Calculated properties

According to PBE0-D3(BJ) on r2SCAN+rVV10 geometries, one triplet O2 molecule in organosilicate glass (SiCOH) with CH3/Si = 1/3 (Si$_{30}$C$_{10}$O$_{55}$H$_{30}$ model) (at one cell's bottleneck, in a ring of 11 Si and 11 O atoms, centred 1.31 Å from the nearest atom of the undisturbed glass, closest contact O to H 2.35 Å) (remark: not checked against measurements; the glass is a bond-switching model; the search can miss sites where the gas takes an electron or reacts) has a barrier to permeation (highest point of the easiest path through the glass, relative to the free gas) of 0.44 eV and a barrier to diffusion (highest point of the easiest path through the glass, relative to the lowest site) of 0.63 eV.
According to r2SCAN+rVV10, an F atom (bonded to C; one of 2 alike) of intact adsorbed CF2 on bare RuAl(110) (coverage 1.00 per nm²) (remark: at best metastable, as a reacted form is lower) has a bond length F-C of 1.39 Å and a height above the adsorbate-free surface's top heavy atom of 2.4 Å.